| Compound | Symmetry | System | Theory | Remark | Result |
|---|---|---|---|---|---|
| Mo3TiSe2Te6 | P3m1 | -2% uniaxial strain parallel to [1-100] | r²SCAN+rVV10 | - | a-axis lattice constant 3.481 Å; lattice parameter c 27.76 Å; crystal density 7.089 g cm⁻³; ⟨dNN⟩ 2.654 Å; shortest Ti–neighbor distance in the first coordination shell 2.522 Å; distance from titanium to the furthest atom in its first coordination sphere 2.780 Å |
| Al4Y5La | P4/mmm | - | DFT-PBEsol | - | crystal density 4.646 g cm⁻³; ⟨dNN⟩ 3.128 Å; a-axis lattice constant 3.547 Å; lattice parameter c 19.64 Å; average distance from the Y site to the atoms in its nearest-neighbour shell 3.089 Å |
| Cd3Mg3Se5Te | P3m1 | -1.6% uniaxial strain parallel to [0001] | DFT (LDA) | doubtful: the cell isn't fully relaxed | V/N 27.6 A^3/atom |
| InCuTi4C2 | P-6m2 | - | HSE03 | - | V/N 14.0 A^3/atom |
| Al3GaN3P | Cm | +1.5% isotropic strain within the (010) plane | DFT (LDA) | - | DOS within ~0.2 eV of EF 0.063 states/eV per atom; strain-induced change in total energy 4.985 meV atom⁻¹; average in-plane stress (tensile positive) 3.932 GPa |
| In2KF7 | Cmmm | - | DFT-r2SCAN | - | effective mass of electrons 0.49 m_0 |
| TiZrSe3Te | P3m1 | - | rVV10 | without LO-TO splitting | top zone-centre optical mode 271 cm⁻¹ |
| Ga2Li2ScCa | P-3m1 | - | DFT-PBEsol | - | V/N 20.1 A^3/atom |